{"compound": "SnZnO2", "space_group": "P4mm", "method": "LDA", "volume per atom [Å³/atom]": 16.1}